Computed values

Compound & Case & Method & Remark & IR intensity per cell with the field normal to the surface [km/mol] \\
\hline
hydroxylated α-cristobalite SiO₂(101) (single silanols, 4.9 OH/nm²) & band of the Si-O stretch of OH bonded to Si (mixed with the motion of the slab's own bonds; 2 modes per cell) at the reacting site after the step O-H* + SiH2I2 → O-SiH2I* + HI, 1.6 nm² cell & PBEsol & not checked against measurements; the product may have lower forms & 63 \\